Calculated properties

| Formula | System | Functional | Shortest nonbonded distance from Zr of the adsorbed species to N of the substrate surface [Å] | Largest Δd(Zr-N) on adsorption [Å] |
|---|---|---|---|---|
| Zr(NMe2)4 adsorbed on a free monolayer of h-BN | coverage 0.74 per nm², intact | r2SCAN+rVV10 | 3.84 | 0.014 |